## InGaZnO₄ (space group R3m) doped with 3.1×10²¹ cm⁻³ Ti on 25% of the Ga sites, host crystal with unmixed Ga and Zn layers at its undoped r2SCAN lattice constants, regularly spaced neutral dopants, without spin-orbit effects
TASK on r2SCAN geometries results
remark: not checked against measurements; dopant states pin the Fermi level, so the carrier count is an estimate
mean energy of the lowest minority-spin Ti d level in the conduction band (above the valence band edge): 4.91 eV
bottom of the lowest minority-spin Ti d level in the conduction band (above the valence band edge): 4.79 eV
top of the lowest minority-spin Ti d level in the conduction band (above the valence band edge): 5.07 eV
filling of the lowest minority-spin Ti d level in the conduction band: 0.0 %
share on Ti of the lowest minority-spin Ti d level in the conduction band: 62 %